DFT results

## NpGa3 (P4/mmm)
HSEsol results
remark: not the ground state
net magnetic moment: 0.00 μB per atom